Calculated properties

- alpha-quartz SiO2 (P3_221), complex formed by B incorporated on the Si sublattice and Al incorporated on the Si sublattice, charge -1, spin 1/2, about C1 symmetry, nucleus: O with 1 B at 1.44 Å and 1 Si at 1.59 Å, 2.35 Å from the atom with the most spin: r²SCAN on HSE06 geometries (remark: HSE06, which gave the structure, may spread the hole too far) ¹⁷O NQCC -5.70 MHz, local spin population from Voronoi analysis 0.065 electrons
- monoclinic HfO2 (P21/c), interstitial Fe, charge 0, spin 1, about C1 symmetry, nucleus: O with 3 Hf at 2.06 to 2.18 Å, 2.52 Å from the atom with the most spin: r²SCAN on HSE06 geometries ¹⁷O NQCC 1.51 MHz, local spin population from Voronoi analysis 0.023 electrons
- α-Al2O3 (R-3c), vacancy of Al next to interstitial H, charge -1, spin 1/2, about C1 symmetry, nucleus: O with 3 Al at 1.87 to 1.94 Å, with the most spin: r²SCAN on HSE06 geometries ¹⁷O NQCC -10.9 MHz, local spin population from Voronoi analysis 0.667 electrons